Simulation summary

compound	space group	case	method	remark	result
1,3-CHD/Ru(0001)	-	1.59 nm² cell, chd: 1,3-cyclohexadiene	r2SCAN+rVV10//rev-vdW-DF2	not checked against measurements; lies above a mixture of thinner and denser layers in rev-vdW-DF2	mean adsorption energy per adsorbate at 3.1 per nm² (negative values mean binding) -1.93 eV
gas-phase reaction C6H5NH2 + Si(O)(OSiH3)2 → Si(OH)(OSiH3)2(NHC6H5)	-	second reactant: a molecular model of a silanone, which is an Si=O; surface modeled: silica	transition-state theory with Eckart tunneling on ωB97M-V//ωB97X-D3(BJ)	not checked against measurements; in ωB97M-V at 300 °C it's limited by collisions, so only an upper bound; overstated, as the saddle lies below the reactants	log₁₀ of the second-order rate constant (cm³ molecule⁻¹ s⁻¹) in the infinite-pressure limit at 100 °C -9.5; log₁₀ of the second-order rate constant (cm³ molecule⁻¹ s⁻¹) in the infinite-pressure limit at 200 °C -9.5; log₁₀ of the second-order rate constant (cm³ molecule⁻¹ s⁻¹) in the infinite-pressure limit at 300 °C -9.5; log₁₀ of the second-order rate constant (cm³ molecule⁻¹ s⁻¹) in the infinite-pressure limit at 400 °C -9.8
gaseous MgCl(SH)⁻	-	doublet, anion of: chloro(sulfanyl)magnesium	ωB97X-D3(BJ)	-	harmonic frequency 1 of 6 (lowest to highest) 103 cm-1; harmonic frequency 2 of 6 (lowest to highest) 203 cm-1; harmonic frequency 3 of 6 (lowest to highest) 329 cm-1; harmonic frequency 4 of 6 (lowest to highest) 394 cm-1; harmonic frequency 5 of 6 (lowest to highest) 478 cm-1; harmonic frequency 6 of 6 (lowest to highest) 2733 cm-1
interstitial H in a TiN(001)/m-HfO2(010)/TiN(001) stack	-	1.7 Å from the outermost electrode layer at interface 1, areal density 9.4×10¹³ cm⁻²	r2SCAN meta-GGA	one site in one model; includes another atom's leaving its site; includes a wider rearrangement of the stack; not checked against measurements	E_form (EF = electrode Fermi level, μ referenced to molecular H2) -1.43 eV
periodic stack of TiO2 and SiO2 (001) layers sharing one rutile lattice	-	5/1 cation-layer stacking, stress-free C2/m structure, ideal rutile axes, a ≤ b, monodomain, clamped-cell response at 0 K	DFT-LDA	the same calculation in r2SCAN+rVV10 missed its lab check; undoped rutile TiO2 comes out much too soft	relative permittivity perpendicular to the layers, evaluated between ±1 MV/cm 110; induced polarization perpendicular to the layers at E = 1 MV/cm 9.62 μC/cm²; dielectric energy density under a field of 1 MV/cm applied normal to the layers 4.70 J/cm³
(10-10)-oriented Ni2Al3 surface	P-3m1	outer planes as cut: AlNi/AlNi/Al/AlNi at depths of 0.0/1.2/2.3/3.5 Å, axes: 4.0 × 4.0 × 4.9 Å	r2SCAN+rVV10//rev-vdW-DF2	not checked against measurements	surface energy σ (at mid-range chemical potentials) 2.49 J/m2
Si	-	nearest-neighbor B_Si–Ga_Si pair, charge -1, spin 1/2, about C3v symmetry, nucleus: Si with 3 Si at 2.34 to 2.37 Å and 1 Ga at 2.43 Å, 3.96 Å from the atom with the most spin, mean of 3 alike	r2SCAN on HSE06 geometries	probably depends on the cell's size	integrated spin magnetization in the atom's Voronoi volume 0.017 electrons
Cu substituting for Co at the Σ11 (113)[1-10] symmetric tilt grain boundary in fluorite CoSi2	-	most stable site, one solute atom per 0.94 nm²	r2SCAN meta-GGA	-	minimum Cu-Si distance from the solute 2.34 Å; minimum Cu-Co distance from the solute 2.65 Å; Cu solute Voronoi volume 12.2 Å3
a-Si:H with C_H = 10 at.% (simulation cell: H12Si108)	-	reaction Si-H + H2 → Si-H + H2 of one molecule with one Si-H bond, at one representative 1.5 Å bond, attacked Si with bond lengths Si–H 1.50 Å and Si–Si 2.33, 2.35 and 2.48 Å, leaving H bonded to 1 Si	rev-vdW-DF2 on r2SCAN+rVV10 geometries	barely checked against measurements; a learned potential made the glass; other bonds change too; some cells of the glass have a lower form; probably about 0.2 eV too low, to judge by coupled cluster on molecules	energy of the activated complex relative to the free gas and the bare glass 2.34 eV
OH⁻-mediated Al–O bond scission in the Al2O3 model cluster AlF2(H2O)-OAl(OH)2(H2O) in water	-	reactants plus 3 explicit H2O, etchant conc. 1 M, hydrolysis route	ωB97M-V/C-PCM//B3LYP-D4	this method missed its lab check; the metal has fewer neighbors than in many solids, so may react far more easily than its film; the metal may hold too few waters; ωB97M-V's barriers on metals are below measured ones; forms with a further bridge, which can be much lower, were left out	effective activation Gibbs energy at 25 °C (maximum rise above the lowest preceding minimum, reactants included) 9.3 kJ mol⁻¹; log₁₀(k_TST/s⁻¹) per bond (25 °C, [etchant] = 1 M) 11.2
low-density amorphous InGaZnO4 (5.24 g/cm³)	-	O atom (bonded to 1 In and 3 Zn; 2.56 Å from the defect) at interstitial H (charge -1; as a hydroxyl; nearest metals In at 2.4 Å, In at 2.5 Å, Zn at 2.6 Å, Zn at 2.8 Å and Ga at 3.1 Å)	r2SCAN meta-GGA	such values missed their lab check; a learned potential made the glass; metals trap two of the electrons, and in HSE06 such forms are almost never as stable as charge +1; includes a lasting rearrangement of the glass; the sign means little, as η is near 1	oxygen-17 quadrupolar coupling C_Q 1.40 MHz; asymmetry parameter of the nuclear quadrupole interaction 0.92
amorphous mixed oxide of indium, gallium and zinc in the atomic proportions 4:1:1	-	O atom (bonded to 1 In and 2 Zn at 1.82 to 2.06 Å), quenched sample no. 2, free of defects	LAK on r2SCAN geometries	such values missed their lab check; a learned potential made the glass	oxygen-17 quadrupolar coupling C_Q 3.40 MHz
hydroxylated (101) surface of α-cristobalite SiO2, 4.9 OH nm⁻², all single silanols	-	reaction O-SiMe3* + SiCl4 → O-SiCl3* + SiMe3Cl (inhibitor's displacement; following O-H* + SiMe3(NMe2) → O-SiMe3* + HNMe2; the grafted Si is bonded to one O of the surface), lateral cell area of 1.63 nm²	ωB97M-V//r2SCAN+rVV10	not checked against measurements	adsorption energy prior to reaction, negative for binding -0.48 eV; energy of reaction between isolated reactants and isolated products -0.17 eV; energy of the adsorbed products relative to the separated reactants, before desorption -0.65 eV; E_des (product) 0.49 eV
orthorhombic NiSi	Pnma	-	HSE06 hybrid DFT	not checked against measurements	total Fermi surface area, summed over both spins 24.4 Å⁻²; average carrier speed at the Fermi level 9.54 ×10⁵ m/s; density of states at the Fermi level 0.195 states/(eV atom)
Cu adatom on Ir(110)	-	-	DFT (PBEsol)	-	shortest interatomic distance to Ir at the top of the lowest hopping barrier 2.40 Å; height above the topmost atom of the clean surface at the saddle point of the lowest-barrier hop 1.32 Å; net atomic charge from Bader analysis at the saddle of the easiest hop 0.24 e; unsigned Hirshfeld spin moment of the adatom in the transition state for the easiest hop 0.00 μB
gas-phase dissociation Ge(NHMe)(NEtMe) → Ge(NHMe) + NEtMe	-	-	B2GP-PLYP-D3(BJ)//ωB97X-D3(BJ)	not checked against measurements	bond cleavage energy at 0 K 3.08 eV